Compound & Space group & Case & Theory & Remark & Result \\
\hline
Ba$_{3}$Rh(CN)$_{3}$ & P6$_{3}$/m, #176 & - & r2SCAN & - & calculated least direct gap 1.15 eV \\
Ra$_{2}$Nb$_{5}$O$_{9}$ & P4/mmm, #123 & - & r2SCAN & - & formation energy -2.76 eV/atom \\
Y$_{6}$MoO$_{12}$ & R$\bar{3}$, #148 & Zr substituting for Mo (Zr$_\text{Mo}$) & the study of a defect (r2SCAN, against HSE06's band edges, with one trapped carrier's self-interaction removed) & - & defect's formation energy in mid-gap, under the growth that favours it 0.96 eV; defect's formation energy in mid-gap on its cheapest site, under the growth that favours it 0.96 eV \\
CaPd$_{4}$Si$_{2}$ & P4$_{2}$/mnm, #136 & - & r2SCAN & - & density 7.58 g/cm³; energy above competing phases 21 meV/atom; cohesive energy 4.74 eV/atom; states at Fermi level 0.51 per eV per atom \\
Mg$_{6}$SiO$_{8}$ & Fm$\bar{3}$m, #225 & - & DD-r2SCANH & - & excess of the least direct gap over the band gap by DD-r2SCANH 0.02 eV \\
AgCu$_{2}$PTe$_{4}$ & I$\bar{4}$2m, #121 & (213) face & r2SCAN+rVV10 & - & surface energy 0.48 J/m2 \\
Zr$_{8}$ON$_{2}$ & C2/m, #12 & (001) face & RPBE & - & adsorption energy of H by RPBE -1.32 eV \\
chalcopyrite copper aluminum ditelluride & - & - & r2SCAN+rVV10 & - & electrons' distance to the next band at their edge 0.02 eV; holes' least distance to the next band, among the states near their edge 0.00 eV; hole mass in the lightest direction 0.53 mₑ; hole mass in the heaviest direction 0.58 mₑ; distance from the holes' edge to the other spin's 0.00 eV; holes' distance to the next band at their edge 0.08 eV \\
Tm$_{6}$CoBi$_{2}$ & P$\bar{6}$2m, #189 & (10$\bar{1}$0) face & r2SCAN & - & work function 3.28 eV \\
La6Sn3O2 & Cmmm & (011) surface & r2SCAN & - & surface energy 0.73 J/m2 \\
Ca5Ge3 & I4/mcm & (112) surface & r2SCAN & - & work function 2.37 eV \\
HgB4O7 & Pmn21 & (111) surface & r2SCAN & may be polar & surface energy 1.04 J/m2 \\
AgCu$_{2}$GeTe$_{4}$ & I$\bar{4}$2m, #121 & (114) face & r2SCAN+rVV10 & - & surface energy 0.59 J/m2 \\
AgMg$_{2}$InSe$_{4}$ & Pmn2$_{1}$, #31 & neutral missing Se atom (v$_\text{Se}$), Se-rich chemical potentials & r2SCAN & - & formation energy 2.87 eV \\
Ca$_{2}$AgSbO$_{6}$ & P2$_{1}$/c, #14 & - & r2SCAN+rVV10 & - & net magnetic moment 0.00 μB/atom \\
NaNi$_{3}$O$_{4}$ & P$\bar{1}$, #2 & - & r2SCAN & - & elongation of the equilibrium shape 1.03; flatness of the equilibrium shape 1.12; share of the equilibrium shape on its main form of face 36 %; mean surface energy of the equilibrium shape 0.767 J/m²; formation energy of a 5 nm particle -1.189 eV per atom; sphericity of the equilibrium shape 0.80 \\